Simulation summary

[r²SCAN] In7AlPAs7 in Pmm2, No. 25, neutral vacancy on the In sublattice (site 4 of 7), 32-atom cell, from the pure elements (remark: doubtful: it includes the strain energy of another functional's geometry): E_f = 4.1 eV
[HSE] Fe4Co4PtNi in Amm2, (010) surface, 7.2 Å film: calculated electronic band gap = 0.0 eV